DFT results

Formula, Symmetry, Functional, Formation energy per atom [eV/atom]
Ni3Zn7, #12, r2SCAN, -0.18